DFT results

| Compound | Method | Remark | Result |
|---|---|---|---|
| HfO$_2$ (001) (baddeleyite type)–Fe (110) interface | r²SCAN+rVV10 with HSE06 band edges | - | Schottky barrier height for electrons 1.65 eV |
| a-Ge$_{0.9}$Si$_{0.1}$O$_2$–4H-SiC interface | r²SCAN with hybrid band edges | a learned potential made the glass; this method failed a lab check: barrier for electrons | conduction band lineup (Ge$_{0.9}$Si$_{0.1}$O$_2$ measured from 4H-SiC) 0.194 eV |